DFT results

Formula, Space group, Case, Functional, Remark, Result
AlAs, -, "Br on the As site, 1 of 27 replaced", DFT-HSE06, doubtful, energy of substitution 2.66 eV
Al3P2Sb, "Imm2, no. 44", -, AM05, -, computed maximum bandgap in the neighbourhood of the Fermi energy 0.693 eV; computed highest occupied to lowest unoccupied eigenvalue gap 0.693 eV
ScGe2TaO8, "I-4, no. 82", -, DFT-HSE06, -, computed maximum bandgap in the neighbourhood of the Fermi energy 5.279 eV; computed highest occupied to lowest unoccupied eigenvalue gap 5.279 eV
Li2ThBr6, "P-31m, no. 162", "ultrathin sheet, 2 layers thick", MVS, -, conduction band minimum below the vacuum level 3.35 eV
Ta3NbRu2, "Amm2, no. 38", -, DFT-PBEsol, -, aggregate shear-wave velocity VS 2.220 km s⁻¹; Debye temperature derived from elastic moduli 294.4 K
LaIn2S4, "Cmmm, no. 65", -, PET-OMAD-S (machine-learned potential), -, formation energy -0.93 eV/atom
Ni6In2N(111) surface, "Fm-3m, no. 225", 13.0 Å thick layer, r²SCAN+rVV10, -, density of electronic states g(E) within roughly 0.2 eV on either side of the Fermi level 0.701 states/eV per atom
KCuTe, -, "slab cut parallel to the (11-20) plane, thickness ≈ 11 Å, indices referred to the ordered cell, Cs substituted for the outermost K", DFT-PBEsol, -, ionization potential 3.37 eV
Hf3MnN, "Cmcm, no. 63", -, BEEF-vdW, -, computed energy gap 0.00 eV
LiNbO3-type ZnGeO3, R3c, -, LC-ωPBE, -, computed energy gap 9.35 eV
MgAg2SiSe4, "I-42m, no. 121", -, DFT-HSE06, -, computed maximum bandgap in the neighbourhood of the Fermi energy 1.815 eV; computed highest occupied to lowest unoccupied eigenvalue gap 1.815 eV
FePt3Ni2, "Cmmm, no. 65", "V_Ni (q = 0) (site 2 of 3), simulation box of 36 atoms", r²SCAN+rVV10, -, density of electronic states g(E) within roughly 0.4 eV on either side of the Fermi level 0.783 states/eV per atom; spin polarisation of the electronic states near the Fermi level -54.87 %; net spin magnetization integrated over the cell 36.95 μ_B; maximum spin magnetic moment on a single atom 3.450 μ_B
Ti2Rh, Cmcm, "(001) surface, 10.9 Å film", DFT-r2SCAN, -, density of electronic states g(E) within roughly 0.2 eV on either side of the Fermi level 1.068 states/eV per atom
PrCd2(10-10) surface, "P6/mmm, no. 191", 8.8 Å thick layer, DFT-PBEsol, -, nearest-neighbor distance averaged over all atoms 3.010 Å; film thickness measured between the outermost atomic centers 7.512 Å; shortest interatomic distance 2.933 Å
Ta5Rh, "P4/mmm, no. 123", -, DFT-PBEsol, -, density of electronic states g(E) within roughly 0.2 eV on either side of the Fermi level 0.793 states/eV per atom; Hill-averaged shear modulus GH 66.49 GPa; Hill-averaged Young's modulus 181.6 GPa; elastic constant C11 290.6 GPa; elastic constant C12 214.2 GPa; elastic constant C13 178.0 GPa
Ba2ZnBi2, Cmc21, "(100) surface, 7.3 Å film", DFT-PBEsol, -, conduction band minimum below the vacuum level 3.08 eV